First-principles data

At the DFT (r2SCAN) level, the PtNi3Si4 (001) surface (space group No. 11) (11.3 Å thick) shows a D(E) averaged from about 0.2 eV below to about 0.2 eV above E_F of 0.309 states/eV per atom.
At the DFT (PBEsol) level, RhIr2Te6 (space group No. 12) shows a D(E) averaged from about 0.2 eV below to about 0.2 eV above E_F of 0.236 states/eV per atom.